Calculated properties

With optB88-vdW on rev-vdW-DF2 geometries, we obtain for an ordered monolayer of the sulfonic acid C10H5F17O3S (R-SO3H → RSO3* + H*, R = 1H,1H,2H,2H-perfluorodecyl, H* on a surface anion) on alpha-phase Al2O3 with a clean exposed (1-102) plane (remark: not checked against measurements; a small difference, which magnifies errors) a differential reaction energy per molecule from 2.05 to 2.74 molecules/nm² (negative = favorable) of -4.6 eV and a differential reaction energy per molecule from 2.74 to 3.08 molecules/nm² (negative = favorable) of -3.8 eV.
With rev-vdW-DF2, we obtain for an ordered monolayer of the carboxylic acid C13H10O2 (R-COOH → RCOO* + ½ H2, R = biphenyl-4-yl) on bare (111)-oriented platinum surface (remark: not checked against measurements; a small difference, which magnifies errors) a differential reaction energy per molecule from 3.75 to 4.28 molecules/nm² (negative = favorable) of -1.6 eV and a differential reaction energy per molecule from 4.28 to 5.00 molecules/nm² (negative = favorable) of -0.9 eV.
Calculations on an ordered monolayer of the sulfonic acid C10H5F17O3S (R-SO3H → RSO3* + H*, R = 1H,1H,2H,2H-perfluorodecyl, H* on a surface anion) on clean anatase TiO2(101) surface with rev-vdW-DF2 (remark: not checked against measurements; a small difference, which magnifies errors) yield a differential reaction energy per molecule from 2.07 to 2.58 molecules/nm² (negative = favorable) of -2.7 eV and a differential reaction energy per molecule from 2.58 to 3.45 molecules/nm² (negative = favorable) of -2.3 eV.
Calculations on an ordered monolayer of the carboxylic acid C5H10O2 (R-COOH → RCOO* + H*, R = butyl, H* on a surface anion) on pristine (10-10) face of GaN with rev-vdW-DF2 (remark: not checked against measurements; a small difference, which magnifies errors) yield a differential reaction energy per molecule from 2.43 to 3.04 molecules/nm² (negative = favorable) of -3.6 eV and a differential reaction energy per molecule from 3.04 to 4.06 molecules/nm² (negative = favorable) of -2.4 eV.
With r2SCAN+rVV10 on rev-vdW-DF2 geometries, we obtain for an ordered monolayer of the thiol C12H26S (R-SH → RS* + ½ H2, R = dodecyl) on bare WC(0001), ending in W (remark: not checked against measurements; a small difference, which magnifies errors) a differential reaction energy per molecule from 3.90 to 4.55 molecules/nm² (negative = favorable) of -3.1 eV and a differential reaction energy per molecule from 4.55 to 5.47 molecules/nm² (negative = favorable) of -1.3 eV.
Calculations on an ordered monolayer of the sulfonic acid C8H18O3S (R-SO3H → RSO3* + H*, R = octyl, H* on a surface anion) on bare tetragonal SrTiO3(001), SrO-ended with optB88-vdW on rev-vdW-DF2 geometries (remark: not checked against measurements; a small difference, which magnifies errors) yield a differential reaction energy per molecule from 2.20 to 3.30 molecules/nm² (negative = favorable) of -3.7 eV and a differential reaction energy per molecule from 3.30 to 4.95 molecules/nm² (negative = favorable) of -2.9 eV.
With r2SCAN+rVV10 on rev-vdW-DF2 geometries, we obtain for an ordered monolayer of the phosphonic acid C8H19O3P (R-PO(OH)2 → RPO3* + H2, R = octyl) on bare Rh(111) (remark: not checked against measurements; a small difference, which magnifies errors) a differential reaction energy per molecule from 3.22 to 4.02 molecules/nm² (negative = favorable) of -1.8 eV and a differential reaction energy per molecule from 4.02 to 4.60 molecules/nm² (negative = favorable) of -1.5 eV.
With optB88-vdW on rev-vdW-DF2 geometries, we obtain for an ordered monolayer of the thiol C12H10S (R-SH → RS* + ½ H2, R = biphenyl-4-yl) on bare Al(111) (remark: not checked against measurements; a thicker slab binds a little more weakly; a small difference, which magnifies errors) a differential reaction energy per molecule from 3.63 to 4.15 molecules/nm² (negative = favorable) of -1.6 eV and a differential reaction energy per molecule from 4.15 to 4.84 molecules/nm² (negative = favorable) of -1.3 eV.
With rev-vdW-DF2, we obtain for an ordered monolayer of the thiol C4H10S (R-SH → RS* + ½ H2, R = butyl) on bare (110)-oriented niobium surface (remark: not checked against measurements; a small difference, which magnifies errors) a differential reaction energy per molecule from 3.72 to 4.34 molecules/nm² (negative = favorable) of -3.0 eV and a differential reaction energy per molecule from 4.34 to 5.21 molecules/nm² (negative = favorable) of -1.8 eV.
With rev-vdW-DF2, we obtain for an ordered monolayer of the carboxylic acid C13H10O2 (R-COOH → RCOO* + ½ H2, R = biphenyl-4-yl) on bare NiAl(110) (remark: not checked against measurements; a small difference, which magnifies errors) a differential reaction energy per molecule from 3.46 to 4.33 molecules/nm² (negative = favorable) of -2.7 eV.
Calculations on an ordered monolayer of the amine C8H19N (R-NH2 → RNH2*, R = octyl) on clean rutile SnO2(110) slab with BEEF-vdW on rev-vdW-DF2 geometries (remark: not checked against measurements; sensitive to the slab's thickness; a small difference, which magnifies errors; at one density or more, not every molecule is bonded to the surface) yield a differential reaction energy per molecule from 3.11 to 4.66 molecules/nm² (negative = favorable) of -1.0 eV.
With optB88-vdW on rev-vdW-DF2 geometries, we obtain for an ordered monolayer of the alkyne C14H26 (Si-H* + R-C≡CH → Si-CH=CHR*, R = dodecyl) on Si(110), with one H on each top Si atom (remark: not checked against measurements; a small difference, which magnifies errors) a differential reaction energy per molecule from 3.19 to 4.79 molecules/nm² (negative = favorable) of -3.3 eV.
With BEEF-vdW on rev-vdW-DF2 geometries, we obtain for an ordered monolayer of the phosphonic acid C4H11O3P (R-PO(OH)2 → RPO3H* + ½ H2, R = butyl) on bare θ-TaN(0001), ending in Ta (remark: not checked against measurements; the uncoated surface has a lower, rebuilt form; a small difference, which magnifies errors; at one density or more, a head's P has sunk onto the metal, so it's no plain phosphonate; at one density or more, a proton has passed between the heads, so the equation gives their average form) a differential reaction energy per molecule from 3.84 to 4.48 molecules/nm² (negative = favorable) of -2.5 eV.
Calculations on an ordered monolayer of the silanetriol C7H10O3Si (O-H* + R-Si(OH)3 → O-Si(OH)2R* + H2O, R = benzyl) on (0001) plane of low quartz (α-SiO2) with a silanol number of 9.7 OH/nm² (all geminal) with rev-vdW-DF2 (remark: not checked against measurements; the silanes aren't cross-linked; a small difference, which magnifies errors; at one density or more, includes a rearrangement of the surface) yield a differential reaction energy per molecule from 3.25 to 4.87 molecules/nm² (negative = favorable) of -0.6 eV.
With optB88-vdW on rev-vdW-DF2 geometries, we obtain for an ordered monolayer of the phosphonic acid C18H39O3P (R-PO(OH)2 → RPO3H* + H*, R = octadecyl, H* on a surface anion) on pristine (10-10) face of AlN (remark: not checked against measurements; a small difference, which magnifies errors; at one density or more, protons moved, so the layer isn't quite the equation's product) a differential reaction energy per molecule from 2.59 to 3.24 molecules/nm² (negative = favorable) of -8.9 eV.